Computed values

Calculations on P substituting for O (4-fold site) in LaLuO3 [Pnma] (1 in 24) with HSE06 yield an a-axis length of 5.972 Å, a unit-cell edge length b of 8.722 Å, a cell parameter along the c axis of 5.837 Å, an average bond length at the dopant site (4 nearest neighbors) of 2.685 Å and a ΔV_atom/V_atom of 3.588 %.

With r2SCAN, we obtain for the (100) surface of Mg4NiO5 [C2/m] (4.3 Å film) a calculated band gap E_g of 0.00 eV.

With r2SCAN+SOC, we obtain for HfZrAg [#123] an E_f of -0.11 eV per atom.

With optB88-vdW, we obtain for a neutral Ca vacancy in CaGeN [#129] (24-atom supercell, elemental reference states) (remark: doubtful: it includes the strain energy of another functional's geometry) a defect formation enthalpy ΔH_f of 3.78 eV.